CsGaS₂-mC16 by PBEsol => mean electron mass 0.32 m_e
Sn2SiGeO8 in Pmmm by PBEsol => mean electron mass 0.22 m_e
orthorhombic SnSe in Pnma, #62, two-dimensional (2D) nanosheet, 2 layers thick by rev-vdW-DF2 => mean electron mass 0.14 m_e
BiSbSTe₂ in R3m, #160 by LDA => mean electron mass 0.26 m_e
Sn3Ge6SeS5Te3 in P31m by LDA => mean electron mass 0.34 m_e
Y₂AlGaO₆ in R-3, #148 by revPBE => mean electron mass 0.54 m_e
ordered Sc₀.₅In₀.₅N in C2, #5 by PBE => mean electron mass 0.20 m_e
BiSbSe2Te in R3m by r2SCAN+rVV10 => mean electron mass 0.13 m_e
LiNbO3-type MgSiO₃ by PBEsol => mean electron mass 0.43 m_e
Y₃In₂AlGa₂N₈ in Cm, #8 by PBE => mean electron mass 0.19 m_e
ordered Hf₀.₅Zr₀.₅S₂ in C2/m, #12, two-dimensional (2D) nanosheet, number of layers: 1 by PBE+D3(BJ) (remark: doubtful) => mean electron mass 0.47 m_e
Sb₂NbVO₁₀ in Pm, #6 by PBE (remark: doubtful) => mean electron mass 0.62 m_e
1T-SnSe₂ in P-3m1, #164, two-dimensional (2D) nanosheet, 2 layers thick by PBE+D3 => mean electron mass 0.31 m_e
Cs3BiAs2F18 in P-3 by r2SCAN (remark: doubtful) => mean electron mass 3.55 m_e
1T-HfSe2 in P-3m1, sheet, 1 layer by GLLB-SC => mean electron mass 0.35 m_e
Al₃GaPBi₂Sb in Cm, #8 by PBEsol (remark: doubtful: the gap is so narrow that the bands may be inverted) => mean electron mass 0.03 m_e